DFT results

r2SCAN on HSE06 geometries predicts that Sc on Zr's site in monoclinic ZrO2 in P21/c (charge +1, spin 1, about C1 symmetry, nucleus: O with 1 Sc at 2.16 Å and 2 Zr at 2.19 to 2.26 Å, with the most spin) (remark: a lower, rearranged state exists) has a quadrupole coupling eQVzz/h of ¹⁷O of -12.9 MHz and a net spin on the atom (in its Voronoi cell) of 0.738 electrons.
r2SCAN+rVV10 predicts that the reaction ZrCp(NMe2)3 → Zr(C5H5)(NMe2)2* + NMe2* (dissociative adsorption) on bare HfO2(-111) slab of the monoclinic polymorph (1.31 nm² cell) has a Zr-O distance at the transition state (a bond that the reaction forms) of 2.01 Å, a N-Hf distance at the transition state (a bond that the reaction forms) of 2.27 Å, a Zr-N distance at the transition state (a bond that the reaction breaks) of 3.31 Å and a lower bound on the transition state's imaginary frequency of 27 cm-1.
r2SCAN+rVV10 predicts that the etch step (*Ge)3GeBr + Br2(g) → (*Ge)2GeBr2 + *GeBr (Br2 breaking the Ge-Ge back bond) on (111) surface of germanium with every outermost atom terminated by a single bromine atom (1.25 nm² cell) (remark: not checked against measurements; other bonds change too) has a reaction energy (from the separated reactants to the product) of 0.44 eV.
r2SCAN meta-GGA predicts that an O atom (bonded to 2 Ga and 1 Zn; 3.53 Å from the defect) at interstitial H (charge +1; as a hydroxyl; nearest metals Ga at 2.4 Å, Zn at 2.6 Å, Zn at 2.6 Å, Ga at 2.6 Å and Zn at 2.7 Å) in amorphous gallium-zinc oxide (1:1 Ga:Zn) (remark: such values missed their lab check; a learned potential made the glass) has a quadrupole coupling C_Q of ¹⁷O of 4.75 MHz and a field-gradient asymmetry η of 0.64.